r2SCAN meta-GGA gives Ti3S (space group #63) a net moment of 0.00 μB/atom.
HSE06 hybrid DFT predicts that SnNiCu2 (space group #31) has a net moment of 0.00 μB/atom.
r2SCAN meta-GGA gives TaW6Pt (space group P4/nmm) a net moment of 0.00 μB/atom.
HSE06 hybrid DFT gives RhCrO3 (space group #148) a net moment of 0.00 μB/atom.
r2SCAN+rVV10 gives AlNaO2 (space group #62) a net moment of 0.00 μB/atom.
r2SCAN+rVV10 predicts that KF (space group P63/mmc) has a net moment of 0.00 μB/atom.
r2SCAN+rVV10 gives In3Sb2 (space group #164) a net moment of 0.00 μB/atom.
r2SCAN meta-GGA gives Pa2MnCo5B2 (space group P4/mbm) a net moment of 0.71 μB/atom.
r2SCAN meta-GGA predicts that NbHfSc2C2N2 (space group #65) has a net moment of 0.00 μB/atom.
r2SCAN+rVV10 predicts that BaO4 (space group #71) has a net moment of 0.40 μB/atom.
r2SCAN+U gives Ca4V2O9 (space group P21/c) a net moment of 0.00 μB/atom.
r2SCAN meta-GGA predicts that EuBO3 (space group P21/m) (remark: the magnetic order is undecided) has a net moment of 0.00 μB/atom.
r2SCAN meta-GGA predicts that AlMn2La2Na2O10 (space group #139) (remark: the magnetic order is undecided) has a net moment of 0.30 μB/atom.
r2SCAN meta-GGA gives W2ScSr2N6 (space group #139) a net moment of 0.00 μB/atom.
r2SCAN meta-GGA predicts that MnFe2Ni (space group P4/mmm) has a net moment of 2.52 μB/atom.
r2SCAN meta-GGA predicts that AlZnCu4 (space group #129) has a net moment of 0.00 μB/atom.